Relaxed structures from a DFT study of these cases:
- an O vacancy with added F near the interface of SiO2 on the polar faces of 4H-SiC
- an O vacancy near the interface of SiO2 on the polar faces of 4H-SiC

They can include metastable forms and reference structures, such as a clean host or a free molecule. Learned potentials proposed many of the starting structures, and made any amorphous part.

A periodic cell (C91FH8O62Si120, charge +1), relaxed in r2SCAN:
282
Lattice="11.0972 0 0 -0.4268 11.089 0 -0.8096 0.6209 25.9901" pbc="T T T"
C 4.068 4.628 0.502
C 4.927 1.63 0.636
C 3.167 7.625 0.626
C 10.844 0.113 0.742
C 7.948 1.031 0.735
C 1.888 2.377 0.735
C 10.002 3.056 0.742
C 6.155 6.857 0.685
C 8.271 9.024 0.685
C 2.313 10.553 0.739
C 7.031 3.883 0.765
C 9.198 6.05 0.785
C 0.182 8.292 0.791
C 5.297 9.814 0.766
C 1.064 5.335 1.087
Si 3.628 2.89 1.229
Si 2.838 5.873 1.194
Si 6.587 2.169 1.347
Si 5.748 5.125 1.289
Si 7.852 7.32 1.331
Si 4.883 8.089 1.323
Si 1.893 8.821 1.342
Si 7.025 10.315 1.264
Si 1.454 0.651 1.363
Si 0.597 3.545 1.356
Si 8.734 4.309 1.377
Si -0.244 6.619 1.45
Si 9.972 9.506 1.365
Si 4.027 11.039 1.351
Si 9.625 1.36 1.477
C 1.463 0.666 3.243
C 6.587 2.15 3.228
C 3.614 2.896 3.153
C 8.732 4.355 3.246
C 5.726 5.109 3.186
C 2.742 5.84 3.154
C 7.871 7.316 3.215
C 4.874 8.072 3.205
C 1.899 8.804 3.225
C 9.993 9.524 3.245
C 7.027 10.309 3.181
C 4.028 11.033 3.229
C 9.595 1.389 3.311
C 0.612 3.609 3.251
C -0.233 6.577 3.306
Si 5.305 3.383 3.842
Si 2.337 4.111 3.828
Si 7.436 5.593 3.85
Si 4.469 6.347 3.83
Si 6.588 8.571 3.831
Si 6.164 0.426 3.857
Si 3.18 1.173 3.852
Si 0.2 1.882 3.912
Si 8.291 2.63 3.884
Si 10.433 4.84 3.893
Si 1.49 7.083 3.865
Si 9.562 7.817 3.891
Si 3.603 9.307 3.863
Si 0.612 10.027 3.876
Si 8.718 10.752 3.891
C 6.164 0.415 5.746
C 5.307 3.379 5.737
C 2.337 4.122 5.731
C 7.438 5.595 5.737
C 4.449 6.342 5.725
C 1.487 7.074 5.749
C 6.586 8.563 5.727
C 3.179 1.171 5.751
C 0.195 1.898 5.783
C 8.291 2.631 5.761
C 10.438 4.848 5.765
C 9.578 7.808 5.767
C 3.602 9.303 5.753
C 0.616 10.03 5.766
C 8.719 10.756 5.768
Si 1.478 0.668 6.403
Si 9.572 1.396 6.386
Si 6.581 2.135 6.378
Si 3.609 2.889 6.389
Si 0.633 3.626 6.385
Si 8.721 4.359 6.375
Si 5.727 5.106 6.363
Si 2.757 5.842 6.386
Si -0.224 6.579 6.377
Si 7.857 7.326 6.366
Si 4.88 8.07 6.374
Si 1.903 8.802 6.394
Si 10.005 9.535 6.4
Si 7.01 10.278 6.395
Si 4.032 11.026 6.391
C 8.726 4.358 8.246
C 5.722 5.113 8.242
C -0.218 6.583 8.247
C 7.857 7.333 8.237
C 1.474 0.672 8.288
C 9.573 1.393 8.254
C 6.577 2.128 8.257
C 3.609 2.886 8.283
C 0.639 3.629 8.257
C 2.754 5.842 8.278
C 4.882 8.065 8.263
C 1.902 8.799 8.278
C 10.006 9.537 8.28
C 7.01 10.28 8.283
C 4.03 11.022 8.283
Si 6.988 3.858 8.842
Si 9.157 6.115 8.833
Si 7.87 0.919 8.919
Si 4.879 1.653 8.944
Si 1.905 2.402 8.929
Si 10.034 3.108 8.856
Si 4.029 4.609 8.923
Si 1.047 5.348 8.917
Si 6.159 6.832 8.894
Si 3.184 7.568 8.921
Si 0.193 8.303 8.907
Si 8.292 9.047 8.909
Si 5.304 9.786 8.926
Si 2.327 10.525 8.92
Si -0.669 11.268 8.913
C 10.046 3.097 10.715
C 6.98 3.85 10.691
C 9.157 6.121 10.68
C 7.873 0.924 10.827
C 1.903 2.411 10.832
C 4.033 4.611 10.826
C 1.046 5.345 10.823
C 6.161 6.831 10.788
C 3.188 7.569 10.824
C 0.188 8.297 10.794
C 8.291 9.046 10.8
C 5.305 9.785 10.827
C 2.322 10.526 10.805
C -0.673 11.276 10.801
C 4.876 1.652 10.868
Si 8.727 4.356 11.113
Si 1.467 0.677 11.418
Si 5.766 5.094 11.399
Si -0.263 6.563 11.408
Si 7.877 7.301 11.4
Si 1.891 8.801 11.428
Si 10.008 9.545 11.407
Si 7.016 10.28 11.449
Si 9.582 1.427 11.462
Si 6.601 2.165 11.459
Si 3.596 2.902 11.507
Si 0.599 3.623 11.466
Si 2.76 5.845 11.464
Si 4.897 8.062 11.473
Si 4.016 10.999 11.485
C 8.733 4.34 12.837
C 1.472 0.679 13.273
C 5.81 5.081 13.278
C -0.29 6.536 13.309
C 7.896 7.272 13.295
C 1.873 8.798 13.301
C 10.011 9.56 13.275
C 7.016 10.28 13.336
C 9.579 1.454 13.438
C 6.614 2.176 13.391
C 0.56 3.627 13.417
C 2.778 5.86 13.368
C 4.915 8.056 13.413
C 4.014 10.981 13.404
C 3.578 2.922 13.467
Si 7.631 5.44 13.812
Si 8.35 2.88 13.895
Si 10.19 4.795 13.865
Si 4.549 6.3 13.935
Si 1.416 7.074 13.909
Si 9.591 7.817 13.862
Si 0.613 10.047 13.898
Si 8.724 10.78 13.942
Si 6.162 0.427 13.972
Si 3.159 1.148 13.971
Si 0.221 1.875 14.003
Si 5.343 3.413 13.973
Si 6.657 8.528 13.977
Si 3.552 9.217 14.042
Si 2.243 4.196 14.053
C 8.714 4.409 15.161
H 1.255 7.149 15.356
O 9.534 7.952 15.493
O 0.668 10.215 15.544
O 6.043 0.424 15.587
O 2.956 1.03 15.602
O 5.506 3.623 15.605
O 4.787 6.164 15.565
O 6.984 8.568 15.61
O 8.729 10.525 15.575
O 0.426 1.663 15.664
O 1.991 4.478 15.67
O 3.325 8.942 15.659
Si 8.483 9.014 16.146
Si 1.53 0.549 16.231
H 8.694 4.45 16.247
Si 5.183 4.913 16.532
Si 6.215 0.74 17.147
H 10.398 1.742 17.103
Si 2.397 5.132 17.107
O 2.438 6.747 17.103
Si 3.079 8.243 17.118
O 7.441 1.78 17.301
O 3.878 4.567 17.423
O 6.274 5.282 17.662
O 8.753 8.965 17.714
O 4.881 1.446 17.755
O 4.541 8.172 17.792
O 1.221 11.509 17.833
O 6.08 10.4 17.871
O 10.006 1.517 17.959
O 2.09 9.106 18.07
O 1.498 4.58 18.336
Si 8.594 2.145 18.373
O 8.716 3.767 18.51
Si 5.578 9.061 18.64
O 8.95 6.477 18.689
Si 8.391 7.982 18.94
Si 1.476 10.326 18.939
O 6.78 8.062 19.057
Si 4.562 2.211 19.152
O 3 2.599 19.291
Si 5.883 5.036 19.257
O 5.497 3.478 19.419
Si 8.698 5.072 19.469
O 0.062 10.015 19.649
Si 1.884 3.695 19.651
H 4.831 5.927 19.737
O 8.135 1.443 19.763
O 4.851 9.548 19.986
O 7.231 5.231 20.138
O 0.531 2.978 20.188
O 2.499 10.669 20.171
O 4.971 1.159 20.304
O 9.059 8.566 20.282
O 9.8 4.859 20.631
Si 4.051 10.759 20.667
Si 10.087 9.691 20.808
O 2.421 4.647 20.888
Si 8.653 1.156 21.258
Si -0.525 3.583 21.266
O 9.237 10.977 21.302
O 9.511 2.463 21.711
O 1.024 6.69 21.768
O -0.229 9.042 22.084
O 7.344 0.922 22.207
Si 1.627 5.234 22.174
O 4.499 10.658 22.227
O 0.382 4.205 22.487
Si 0.151 7.635 22.743
Si 5.611 11.516 23.049
O 9.867 6.818 23.116
O 2.493 5.499 23.527
O 5.225 1.573 23.822
O 8.632 4.427 24.03
O 1.061 7.849 24.091
O 4.089 3.693 24.221
O 9.726 2.041 24.297
Si 9.417 5.832 24.29
O 5.074 5.98 24.298
O 3.894 8.147 24.263
O 6.669 8.232 24.276
O 2.322 10.066 24.304
O 8.697 10.375 24.321
O 6.141 10.641 24.295
O -0.017 11.263 24.314
O 2.632 1.552 24.352
Si 3.67 5.171 24.592
Si 4.075 2.193 24.737
Si 5.3 7.507 24.804
Si 2.393 8.52 24.752
Si 7.302 9.67 24.82
Si 1.485 11.302 24.881
Si 9.614 11.634 24.864
Si 8.729 3.104 25.011
F -0.263 5.4 24.953
O 7.404 2.123 25.323
O 8.599 6.751 25.334
H 1.004 2.994 25.629
H 6.243 4.491 25.66
H -0.654 8.861 25.687
H 4.456 10.443 25.663

A periodic cell (C91FH8O62Si120, net moment 1 μB), relaxed in r2SCAN:
282
Lattice="11.0972 0 0 -0.4268 11.089 0 -0.8096 0.6209 25.9901" pbc="T T T"
C 4.072 4.643 0.529
C 4.933 1.632 0.645
C 3.171 7.622 0.64
C 10.848 0.119 0.747
C 1.891 2.381 0.737
C 9.993 3.056 0.727
C 6.161 6.863 0.698
C 8.274 9.029 0.694
C 7.945 1.022 0.756
C 7.033 3.884 0.78
C 1.092 5.323 0.823
C 9.182 6.057 0.784
C 0.188 8.296 0.779
C 5.302 9.814 0.784
C 2.314 10.561 0.752
Si 3.63 2.901 1.232
Si 0.602 3.576 1.331
Si 5.75 5.129 1.3
Si 2.825 5.872 1.278
Si 7.861 7.319 1.341
Si 4.882 8.087 1.334
Si 1.897 8.821 1.341
Si 7.029 10.314 1.28
Si 1.458 0.664 1.367
Si 6.591 2.171 1.357
Si 8.738 4.317 1.378
Si -0.214 6.585 1.386
Si 9.984 9.504 1.36
Si 4.032 11.042 1.357
Si 9.63 1.367 1.475
C 1.472 0.674 3.249
C 6.596 2.153 3.241
C 3.625 2.901 3.161
C 0.624 3.618 3.227
C 5.742 5.115 3.203
C 2.793 5.856 3.186
C 7.886 7.32 3.226
C 4.889 8.075 3.221
C 1.91 8.809 3.23
C 10.007 9.525 3.245
C 7.039 10.311 3.195
C 4.038 11.037 3.238
C 9.608 1.395 3.314
C 8.744 4.356 3.253
C -0.208 6.571 3.256
Si 5.316 3.391 3.846
Si 2.349 4.128 3.821
Si 6.603 8.573 3.838
Si 6.175 0.43 3.861
Si 3.189 1.181 3.852
Si 0.215 1.904 3.904
Si 8.304 2.635 3.884
Si 10.454 4.848 3.874
Si 7.451 5.595 3.852
Si 4.478 6.349 3.855
Si 1.506 7.077 3.854
Si 9.594 7.805 3.872
Si 3.614 9.309 3.865
Si 0.624 10.031 3.873
Si 8.734 10.755 3.889
C 5.318 3.385 5.747
C 2.348 4.126 5.733
C 7.453 5.597 5.745
C 4.471 6.348 5.748
C 1.498 7.077 5.748
C 6.6 8.567 5.738
C 6.176 0.419 5.754
C 3.19 1.175 5.757
C 0.208 1.903 5.783
C 8.304 2.634 5.766
C 10.452 4.853 5.758
C 9.595 7.809 5.76
C 3.615 9.305 5.761
C 0.628 10.034 5.769
C 8.732 10.759 5.772
Si 1.487 0.673 6.399
Si 9.587 1.399 6.382
Si 6.592 2.14 6.378
Si 3.619 2.894 6.388
Si 0.646 3.632 6.379
Si 8.738 4.363 6.37
Si 5.742 5.113 6.37
Si 2.771 5.847 6.383
Si -0.21 6.58 6.37
Si 7.875 7.329 6.362
Si 4.896 8.072 6.38
Si 1.913 8.802 6.39
Si 10.018 9.534 6.394
Si 7.024 10.281 6.395
Si 4.043 11.028 6.391
C 8.739 4.361 8.249
C -0.207 6.585 8.247
C 7.87 7.336 8.239
C 1.485 0.675 8.29
C 9.584 1.395 8.257
C 6.589 2.131 8.262
C 3.62 2.889 8.288
C 0.65 3.632 8.259
C 5.736 5.114 8.252
C 2.766 5.845 8.282
C 4.894 8.07 8.273
C 1.913 8.801 8.281
C 10.018 9.539 8.28
C 7.022 10.284 8.288
C 4.041 11.025 8.289
Si 7.001 3.861 8.844
Si 9.169 6.117 8.832
Si 7.881 0.922 8.918
Si 4.889 1.656 8.943
Si 1.915 2.405 8.927
Si 10.046 3.11 8.854
Si 4.041 4.612 8.923
Si 1.059 5.35 8.914
Si 6.172 6.835 8.895
Si 3.195 7.57 8.921
Si 0.203 8.304 8.904
Si 8.303 9.05 8.906
Si 5.316 9.79 8.927
Si 2.337 10.527 8.918
Si -0.658 11.27 8.91
C 10.056 3.098 10.717
C 6.991 3.851 10.696
C 9.167 6.122 10.682
C 7.884 0.926 10.831
C 1.912 2.413 10.835
C 4.043 4.613 10.831
C 1.056 5.346 10.825
C 6.171 6.833 10.793
C 3.197 7.571 10.828
C 0.198 8.299 10.796
C 8.301 9.048 10.803
C 5.314 9.788 10.832
C 2.331 10.528 10.808
C -0.663 11.277 10.803
C 4.885 1.654 10.873
Si 8.738 4.357 11.114
Si 1.476 0.679 11.418
Si 5.776 5.096 11.4
Si -0.253 6.564 11.406
Si 7.887 7.302 11.398
Si 1.9 8.803 11.427
Si 10.018 9.546 11.405
Si 7.025 10.283 11.449
Si 9.592 1.429 11.461
Si 6.611 2.167 11.46
Si 3.606 2.904 11.508
Si 0.608 3.625 11.465
Si 2.769 5.847 11.464
Si 4.906 8.064 11.472
Si 4.025 11.002 11.486
C 8.743 4.341 12.839
C 1.479 0.68 13.276
C 5.819 5.082 13.282
C -0.282 6.537 13.309
C 7.904 7.274 13.296
C 1.88 8.799 13.302
C 10.019 9.561 13.276
C 7.024 10.282 13.338
C 9.588 1.455 13.441
C 6.623 2.178 13.395
C 0.568 3.628 13.42
C 2.786 5.861 13.371
C 4.921 8.057 13.417
C 4.021 10.982 13.409
C 3.586 2.922 13.472
Si 7.64 5.441 13.813
Si 8.359 2.881 13.896
Si 10.199 4.796 13.866
Si 4.557 6.301 13.937
Si 1.423 7.075 13.908
Si 9.599 7.818 13.861
Si 0.62 10.047 13.898
Si 8.732 10.78 13.942
Si 6.17 0.428 13.974
Si 3.165 1.148 13.976
Si 0.229 1.876 14.006
Si 5.351 3.414 13.975
Si 6.664 8.529 13.975
Si 3.558 9.218 14.043
Si 2.25 4.196 14.053
C 8.723 4.41 15.164
H 1.26 7.15 15.354
O 9.541 7.951 15.492
O 0.671 10.213 15.546
O 6.049 0.427 15.589
O 2.958 1.027 15.609
O 5.511 3.624 15.609
O 4.793 6.164 15.568
O 6.989 8.567 15.609
O 8.736 10.524 15.576
O 0.431 1.661 15.669
O 1.996 4.477 15.671
O 3.323 8.944 15.661
Si 8.488 9.012 16.143
Si 1.532 0.545 16.238
H 8.703 4.451 16.25
Si 5.186 4.914 16.535
H 10.396 1.74 17.107
Si 2.398 5.13 17.108
O 2.437 6.745 17.103
Si 3.07 8.243 17.119
Si 6.215 0.741 17.151
O 7.441 1.781 17.308
O 3.88 4.569 17.424
O 6.277 5.279 17.666
O 8.753 8.958 17.711
O 4.88 1.447 17.756
O 4.532 8.175 17.793
O 1.216 11.5 17.84
O 6.078 10.399 17.87
O 10.003 1.512 17.962
O 2.078 9.099 18.072
O 1.497 4.577 18.333
Si 8.594 2.144 18.383
O 8.721 3.765 18.515
Si 5.573 9.06 18.639
O 8.95 6.471 18.692
Si 8.382 7.974 18.934
O 6.77 8.049 19.036
Si 1.467 10.317 18.951
Si 4.558 2.209 19.155
O 2.998 2.605 19.289
Si 5.888 5.032 19.262
O 5.499 3.474 19.417
Si 8.706 5.068 19.481
Si 1.882 3.701 19.657
H 4.834 5.922 19.74
O 0.057 10.001 19.666
O 8.131 1.445 19.769
O 4.852 9.547 19.986
O 7.235 5.226 20.141
O 0.531 2.98 20.189
O 2.499 10.659 20.174
O 4.964 1.154 20.302
O 9.028 8.571 20.273
O 9.808 4.856 20.639
Si 4.052 10.755 20.677
Si 10.067 9.677 20.819
O 2.416 4.659 20.882
Si 8.648 1.158 21.268
Si -0.515 3.581 21.284
O 9.226 10.974 21.298
O 9.517 2.459 21.708
O 0.989 6.675 21.774
O -0.29 9.005 22.091
O 7.335 0.929 22.207
Si 1.629 5.241 22.184
O 4.509 10.655 22.23
O 0.403 4.186 22.5
Si 0.122 7.611 22.775
Si 5.606 11.527 23.064
O 9.883 6.764 23.205
O 2.524 5.518 23.506
O 5.202 1.589 23.802
O 8.401 4.381 23.988
O 1.101 7.941 24.03
O 4.086 3.711 24.244
O 9.692 2.047 24.296
Si 9.352 5.723 24.349
O 5.072 5.993 24.313
O 3.907 8.169 24.274
O 6.651 8.267 24.265
O 2.364 10.106 24.343
O 8.695 10.39 24.326
O 6.143 10.671 24.313
O -0.014 11.283 24.319
O 2.622 1.58 24.364
Si 3.665 5.192 24.618
Si 4.071 2.209 24.749
Si 5.307 7.519 24.818
Si 2.409 8.546 24.766
Si 7.302 9.684 24.83
Si 1.487 11.322 24.899
Si 9.612 11.651 24.87
Si 8.67 3.109 24.997
O 7.372 2.098 25.342
O 8.475 6.731 25.32
F 0.505 5.879 25.366
H 1.017 2.995 25.63
H 6.244 4.496 25.675
H -0.635 8.889 25.673
H 4.463 10.442 25.681

A periodic cell (C91FH8O62Si120, charge -1), relaxed in r2SCAN:
282
Lattice="11.0972 0 0 -0.4268 11.089 0 -0.8096 0.6209 25.9901" pbc="T T T"
C 4.1 4.631 0.526
C 4.934 1.616 0.637
C 3.171 7.603 0.65
C 7.973 1.049 0.728
C 6.145 6.867 0.697
C 0.181 8.281 0.687
C 8.264 9.022 0.687
C 2.314 10.525 0.75
C 10.852 0.099 0.757
C 1.904 2.337 0.765
C 10.033 3.059 0.813
C 7.032 3.86 0.796
C 1.174 5.207 0.765
C 8.999 6.03 0.788
C 5.303 9.807 0.782
Si -0.247 6.445 0.887
Si 3.637 2.888 1.228
Si 6.595 2.158 1.345
Si 5.764 5.121 1.295
Si 2.84 5.841 1.258
Si 4.874 8.078 1.332
Si 1.873 8.78 1.328
Si 9.989 9.465 1.344
Si 7.036 10.324 1.259
Si 4.026 11.025 1.349
Si 1.464 0.629 1.374
Si 0.638 3.543 1.397
Si 8.721 4.299 1.425
Si 7.82 7.329 1.374
Si 9.644 1.362 1.488
C -0.227 6.535 3.142
C 6.596 2.133 3.238
C 3.63 2.884 3.163
C 5.74 5.104 3.203
C 2.787 5.834 3.171
C 7.866 7.319 3.247
C 4.883 8.064 3.222
C 1.896 8.782 3.216
C 10.004 9.498 3.232
C 7.036 10.303 3.186
C 4.033 11.019 3.235
C 1.472 0.648 3.257
C 9.608 1.371 3.329
C 0.635 3.592 3.268
C 8.735 4.332 3.286
Si 3.187 1.163 3.847
Si 5.318 3.377 3.838
Si 2.353 4.113 3.823
Si 10.459 4.86 3.843
Si 4.467 6.336 3.843
Si 1.454 7.038 3.791
Si 9.615 7.754 3.82
Si 6.595 8.566 3.839
Si 6.171 0.414 3.854
Si 0.216 1.881 3.914
Si 8.304 2.613 3.892
Si 7.448 5.585 3.854
Si 3.598 9.286 3.851
Si 0.617 10.002 3.861
Si 8.735 10.729 3.88
C 5.319 3.37 5.746
C 2.351 4.111 5.737
C 7.448 5.585 5.75
C 4.466 6.335 5.744
C 1.489 7.057 5.721
C 9.594 7.789 5.74
C 6.592 8.558 5.741
C 6.172 0.404 5.753
C 3.188 1.16 5.757
C 0.206 1.883 5.793
C 8.301 2.614 5.775
C 10.451 4.838 5.751
C 3.607 9.29 5.754
C 0.623 10.015 5.764
C 8.729 10.739 5.771
Si -0.213 6.564 6.35
Si 7.878 7.319 6.347
Si 1.484 0.653 6.393
Si 9.584 1.379 6.38
Si 6.59 2.125 6.375
Si 3.618 2.881 6.382
Si 0.642 3.62 6.368
Si 8.74 4.35 6.359
Si 5.739 5.101 6.363
Si 2.762 5.838 6.367
Si 4.889 8.059 6.371
Si 1.905 8.777 6.37
Si 10.014 9.509 6.379
Si 7.021 10.267 6.39
Si 4.038 11.012 6.382
C 8.738 4.349 8.248
C -0.209 6.573 8.241
C 7.87 7.326 8.235
C 1.484 0.66 8.29
C 9.583 1.381 8.259
C 6.586 2.118 8.264
C 3.619 2.877 8.287
C 0.648 3.62 8.256
C 5.733 5.103 8.25
C 2.762 5.835 8.277
C 4.891 8.059 8.271
C 1.91 8.787 8.273
C 10.016 9.524 8.276
C 7.02 10.273 8.289
C 4.039 11.012 8.287
Si 10.044 3.099 8.847
Si 7 3.85 8.838
Si 9.169 6.107 8.823
Si 7.88 0.91 8.915
Si 4.887 1.643 8.938
Si 1.913 2.393 8.92
Si 4.037 4.602 8.914
Si 1.056 5.34 8.904
Si 6.171 6.825 8.886
Si 3.192 7.559 8.913
Si 0.202 8.291 8.895
Si 8.303 9.038 8.9
Si 5.314 9.778 8.922
Si 2.335 10.512 8.911
Si -0.659 11.255 8.903
C 10.055 3.09 10.715
C 6.99 3.843 10.694
C 9.166 6.114 10.679
C 7.883 0.917 10.832
C 1.912 2.403 10.833
C 4.042 4.605 10.828
C 1.055 5.338 10.822
C 6.171 6.826 10.79
C 3.197 7.563 10.826
C 0.198 8.29 10.794
C 8.3 9.041 10.803
C 5.314 9.78 10.832
C 2.332 10.518 10.807
C -0.663 11.267 10.802
C 4.885 1.645 10.873
Si 8.737 4.35 11.108
Si 1.477 0.669 11.413
Si 5.776 5.088 11.394
Si -0.253 6.557 11.401
Si 7.887 7.295 11.394
Si 1.901 8.794 11.424
Si 10.018 9.537 11.402
Si 7.025 10.275 11.447
Si 9.592 1.42 11.455
Si 6.61 2.159 11.456
Si 3.605 2.896 11.502
Si 0.609 3.617 11.458
Si 2.768 5.839 11.457
Si 4.906 8.056 11.467
Si 4.026 10.993 11.484
C 8.743 4.336 12.834
C 1.481 0.674 13.274
C 5.819 5.078 13.279
C -0.281 6.531 13.309
C 7.904 7.269 13.296
C 1.882 8.794 13.304
C 10.021 9.555 13.276
C 7.024 10.278 13.342
C 9.589 1.45 13.439
C 6.624 2.174 13.394
C 0.57 3.623 13.418
C 2.787 5.856 13.367
C 4.923 8.052 13.416
C 4.024 10.978 13.412
C 3.587 2.918 13.471
Si 7.64 5.435 13.809
Si 8.36 2.876 13.892
Si 10.2 4.79 13.862
Si 4.557 6.296 13.932
Si 1.425 7.07 13.906
Si 9.6 7.813 13.861
Si 0.622 10.043 13.898
Si 8.734 10.775 13.94
Si 6.172 0.428 13.98
Si 3.167 1.144 13.972
Si 0.231 1.871 14.001
Si 5.351 3.411 13.973
Si 6.666 8.525 13.976
Si 3.56 9.214 14.044
Si 2.251 4.194 14.05
C 8.724 4.404 15.16
H 1.267 7.143 15.354
O 9.541 7.948 15.494
O 0.675 10.213 15.547
O 6.055 0.449 15.599
O 2.962 1.026 15.606
O 5.512 3.625 15.607
O 4.793 6.164 15.564
O 6.991 8.566 15.613
O 8.739 10.522 15.575
O 0.435 1.661 15.665
O 1.998 4.486 15.668
O 3.333 8.946 15.666
Si 8.49 9.012 16.146
Si 1.536 0.547 16.236
H 8.703 4.446 16.247
Si 5.187 4.915 16.533
H 10.391 1.772 17.09
Si 2.4 5.137 17.107
O 2.455 6.755 17.11
Si 3.085 8.255 17.129
Si 6.21 0.773 17.162
O 7.435 1.814 17.328
O 3.88 4.569 17.421
O 6.277 5.291 17.66
O 8.761 8.971 17.714
O 4.87 1.48 17.76
O 4.545 8.2 17.809
O 1.231 11.512 17.838
O 10.004 1.549 17.948
O 6.071 10.432 17.886
O 2.091 9.113 18.08
O 1.489 4.588 18.324
Si 8.601 2.181 18.392
O 8.729 3.802 18.527
O 8.957 6.503 18.72
Si 5.581 9.091 18.661
Si 8.399 8.009 18.96
Si 1.484 10.336 18.959
O 6.785 8.09 19.06
Si 4.548 2.24 19.165
O 2.992 2.645 19.32
Si 5.889 5.055 19.261
O 5.497 3.5 19.422
Si 8.712 5.097 19.508
Si 1.866 3.745 19.675
H 4.835 5.951 19.725
O 0.071 10.031 19.667
O 8.156 1.482 19.781
O 4.861 9.574 20.01
O 7.231 5.253 20.144
O 0.518 3.023 20.212
O 2.515 10.683 20.18
O 4.969 1.182 20.302
O 9.055 8.614 20.29
O 9.804 4.888 20.668
Si 4.063 10.786 20.701
Si -1 9.718 20.843
O 2.388 4.743 20.867
Si 8.666 1.194 21.285
Si -0.513 3.625 21.333
O 9.254 11.02 21.301
O 9.515 2.499 21.741
O 0.907 6.708 21.81
O -0.237 9.075 22.111
O 7.345 0.952 22.202
Si 1.618 5.302 22.199
O 4.521 10.705 22.252
O 0.434 4.211 22.524
Si 0.078 7.664 22.831
Si 5.618 11.592 23.083
O 9.782 6.947 23.268
O 2.568 5.606 23.468
O 5.223 1.686 23.775
O 1.073 7.89 24.098
O 3.969 3.711 24.223
O 8.895 4.552 24.155
O 6.57 8.383 24.184
O 2.642 1.521 24.349
O 9.783 2.085 24.333
O 5.096 5.972 24.311
O 3.898 8.117 24.287
O 2.35 10.058 24.33
O 8.67 10.435 24.316
O -0.016 11.254 24.323
O 6.142 10.785 24.366
Si 3.664 5.214 24.611
Si 9.323 6.147 24.647
Si 4.055 2.216 24.742
Si 5.337 7.504 24.815
Si 2.409 8.506 24.785
Si 7.272 9.733 24.826
Si 1.488 11.281 24.899
Si 9.621 11.666 24.883
Si 8.826 3.201 25.055
O 7.471 2.183 25.33
F 0.61 5.436 25.338
O 7.838 6.558 25.337
H -0.587 9.083 25.596
H 1.003 2.977 25.662
H 6.276 4.496 25.693
H 4.45 10.427 25.68
